DFT results

compound  symmetry  method  result
Sr9Ge3N2  #164  r2SCAN  average Bader volume of Sr 22.2 Å^3; average Bader volume of Ge 55.2 Å^3; average Bader volume of N 19.0 Å^3
Cs4Tc6S13  #15  r2SCAN+rVV10  average Bader volume of Cs 35.9 Å^3; average Bader volume of Tc 12.6 Å^3; average Bader volume of S 26.8 Å^3
gold monoselenide (AuSe)  #15  r2SCAN  average Bader volume of Au 23.3 Å^3; average Bader volume of Se 22.4 Å^3
Y2Au4Ga3Ge  #115  r2SCAN  average Bader volume of Y 16.7 Å^3; average Bader volume of Au 24.7 Å^3; average Bader volume of Ga 15.4 Å^3; average Bader volume of Ge 18.3 Å^3
LaAu4Sn6  #121  r2SCAN  average Bader volume of La 24.1 Å^3; average Bader volume of Au 27.0 Å^3; average Bader volume of Sn 25.2 Å^3
AgRuF5  #15  r2SCAN  average Bader volume of Ag 19.4 Å^3; average Bader volume of Ru 11.0 Å^3; average Bader volume of F 15.0 Å^3
HgBeTe2  #8  r2SCAN+rVV10  average Bader volume of Hg 28.1 Å^3; average Bader volume of Be 3.2 Å^3; average Bader volume of Te 40.0 Å^3
Sr2Pt2In3  #12  r2SCAN  average Bader volume of Sr 20.0 Å^3; average Bader volume of Pt 29.3 Å^3; average Bader volume of In 25.1 Å^3
BiCuSnTe3  #11  r2SCAN+rVV10  average Bader volume of Bi 26.8 Å^3; average Bader volume of Cu 15.6 Å^3; average Bader volume of Sn 26.4 Å^3; average Bader volume of Te 38.0 Å^3
RbH2Cl  Pmmn  r2SCAN+rVV10  average Bader volume of Rb 28.5 Å^3; average Bader volume of H 9.3 Å^3; average Bader volume of Cl 38.5 Å^3
Ca3Pd2Ag7  #166  r2SCAN  average Bader volume of Ca 15.1 Å^3; average Bader volume of Pd 21.4 Å^3; average Bader volume of Ag 22.6 Å^3
La12Co6Ga  #204  r2SCAN  average Bader volume of La 28.2 Å^3; average Bader volume of Co 22.3 Å^3; average Bader volume of Ga 41.6 Å^3
BiSb2  Cm  r2SCAN+rVV10  average Bader volume of Bi 32.0 Å^3; average Bader volume of Sb 32.6 Å^3
LiSrP  #194  r2SCAN  average Bader volume of Li 3.8 Å^3; average Bader volume of Sr 20.0 Å^3; average Bader volume of P 42.8 Å^3
Ru(Se2O5)(SeO4)  #9  r2SCAN  average Bader volume of Ru 10.8 Å^3; average Bader volume of Se 13.8 Å^3; average Bader volume of O 15.4 Å^3
Ta6NbPd  #65  r2SCAN  average Bader volume of Ta 17.3 Å^3; average Bader volume of Nb 16.5 Å^3; average Bader volume of Pd 19.8 Å^3
ferrous hydroxychloride (Fe2(OH)3Cl)  #12  r2SCAN+U  average Bader volume of Fe 10.3 Å^3; average Bader volume of O 15.2 Å^3; average Bader volume of H 2.6 Å^3; average Bader volume of Cl 28.1 Å^3
Mg2CrI6  C2/m  r2SCAN+U+rVV10  average Bader volume of Mg 6.5 Å^3; average Bader volume of Cr 13.9 Å^3; average Bader volume of I 46.4 Å^3
ordered Ba0.25Sr0.75Mg  #123  r2SCAN  average Bader volume of Ba 36.1 Å^3; average Bader volume of Sr 25.9 Å^3; average Bader volume of Mg 47.8 Å^3
PdPt2As  #63  r2SCAN  average Bader volume of Pd 15.9 Å^3; average Bader volume of Pt 17.7 Å^3; average Bader volume of As 12.9 Å^3
Sc5AuIn4  P4/mmm  r2SCAN  average Bader volume of Sc 13.2 Å^3; average Bader volume of Au 27.6 Å^3; average Bader volume of In 31.1 Å^3
C10H9ClN2O6  #2  r2SCAN+rVV10  average Bader volume of C 8.8 Å^3; average Bader volume of H 6.3 Å^3; average Bader volume of O 16.3 Å^3; average Bader volume of N 6.8 Å^3; average Bader volume of Cl 28.6 Å^3
Mn24Fe5  #42  r2SCAN  average Bader volume of Mn 13.6 Å^3; average Bader volume of Fe 14.0 Å^3
Sc2HfRh3Ge3  #38  r2SCAN  average Bader volume of Sc 10.6 Å^3; average Bader volume of Hf 13.8 Å^3; average Bader volume of Rh 19.4 Å^3; average Bader volume of Ge 18.0 Å^3